DFT results

At the SCAN+rVV10 level, Ag12In2Sn (space group I4/m, tetragonal) (remark: doubtful: it includes the strain energy of another functional's geometry) shows a mixing energy relative to Ag4In and Ag4Sn in the I4/m structure of -1.057 meV per atom.